Calculated properties

We ran MACE-MPA-0 (machine-learned potential) on chalcopyrite-type SnZnSb2 (-3% biaxial (110) strain at constant perpendicular cell length) and found that its strain energy is 20.91 meV/atom and its average in-plane stress (tensile positive) is -3.740 GPa.

When CaBi2O6 in P-31m (+0.5% biaxial strain in the (10-10) plane) is calculated with PET-MAD-S 1.6+D3(BJ) (machine-learned potential), the strain energy is 0.321 meV/atom and the average in-plane stress (tensile positive) is 0.685 GPa.

When IrAsTe in Pca21 (-2.25% [010] uniaxial strain) is calculated with PET-MAD-S 1.6 (machine-learned potential), the strain energy is 7.388 meV/atom and the axial stress under uniaxial loading (tensile positive) is -5.368 GPa.

When Al3GaN2P2 in P3m1 (ε_biax = -0.75% in the (11-20) plane) is calculated with MACE-MPA-0 (machine-learned potential), the strain energy is 1.006 meV/atom and the average in-plane stress (tensile positive) is -1.386 GPa.

When C5H5ClIN in P21/m (-2.25% [001] uniaxial strain) is calculated with MACE-MPA-0+D3(BJ) (machine-learned potential) (remark: doubtful: it relaxed to a cell whose proportions differ from the given one's by over 8%), the strain energy is 0.634 meV/atom and the axial stress under uniaxial loading (tensile positive) is -0.554 GPa.

We ran r2SCAN on Si7Ge2Sn5 in R3m (ε_biax = -1.6% in the (10-10) plane) and found that its strain energy is 6.272 meV/atom and its average in-plane stress (tensile positive) is -2.404 GPa.

When NiIr8 in I4/mmm (-0.75% [100] uniaxial strain) is calculated with PET-OMat-S (machine-learned potential), the strain energy is 1.200 meV/atom and the axial stress under uniaxial loading (tensile positive) is -3.685 GPa.

We ran SevenNet-0 (machine-learned potential) on Ta2NaKO6 in Amm2 (ε_biax = +1.5% in the (100) plane) and found that its strain energy is 4.421 meV/atom and its average in-plane stress (tensile positive) is 3.509 GPa.

When WMo3Zr2O16 in P1 (+1% biaxial (001) strain at constant perpendicular cell length) is calculated with PBEsol, the strain energy is 1.593 meV/atom and the average in-plane stress (tensile positive) is 2.419 GPa.

We ran vdW-DF-cx on NaCl3 in R-3m (+0.5% [1-100] uniaxial strain) and found that its strain energy is 0.027 meV/atom and its axial stress under uniaxial loading (tensile positive) is 0.054 GPa.

We ran MACE-MPA-0 (machine-learned potential) on SnHf2 in I4/mmm (ε_biax = -1.5% in the (001) plane) and found that its strain energy is 4.423 meV/atom and its average in-plane stress (tensile positive) is -2.102 GPa.

We ran MACE-MPA-0 (machine-learned potential) on Al11Cr4 in P-1 (+3.6% [100] uniaxial strain, lateral dimensions fixed) and found that its strain energy is 11.10 meV/atom and its axial stress under uniaxial loading (tensile positive) is 6.442 GPa.

We ran PET-OMat-S (machine-learned potential) on K2NiF4-type Ca2GeO4 in I4/mmm (+1.5% biaxial strain in the (001) plane) and found that its strain energy is 3.523 meV/atom and its average in-plane stress (tensile positive) is 3.028 GPa.

When Ga5Cu2Ti in I4/mmm (ε_biax = -1% in the (001) plane) is calculated with PET-OMAD-S (machine-learned potential), the strain energy is 0.985 meV/atom and the average in-plane stress (tensile positive) is -0.868 GPa.

We ran PET-OMat-S (machine-learned potential) on gupeiite (Fe3Si) (-1.2% [001] uniaxial strain) and found that its strain energy is 0.840 meV/atom and its axial stress under uniaxial loading (tensile positive) is -2.005 GPa.

We ran CHGNet 0.3.0 (machine-learned potential) on tetragonal Ru2Sr3O7 ([110]–[001] shear strain: +5.4%) and found that its strain energy is 4.229 meV/atom and its τ is 1.932 GPa.